Simulation summary

Al2Zn16Mg15Si31P64 [C2] was studied in LAK, where its total magnetic moment per atom equals 0.00 μB/atom.
Within r2SCAN meta-GGA, Zr7Sc2N10 [P63/mmc] is found to have a total magnetic moment per atom of 0.00 μB/atom.
Within r2SCAN meta-GGA, Sc2Ni2O7 [Fd-3m] is found to have a total magnetic moment per atom of 0.00 μB/atom.
brookite (titanium dioxide) was studied in HSE06 hybrid DFT, where its total magnetic moment per atom equals 0.00 μB/atom.